* GeHf3O8 [I-42m, #121], silicon incorporated on the germanium sublattice (SiGe), 1 out of 4: HSE06 hybrid DFT calculated largest energy gap near the Fermi level 6.336 eV, calculated HOMO-LUMO gap 6.336 eV
* GeTi3 [Cmcm, #63]: BEEF-vdW (remark: doubtful: it includes the strain energy of another functional's geometry) ΔE_f -0.41 eV atom⁻¹